Computed values

We ran r2SCAN on B3O4F (P21/c) and found that its theoretical density is 1.93 g/cm^3, its formation energy with respect to competing phases is 35 meV/atom and its cohesion energy is 6.44 eV/atom.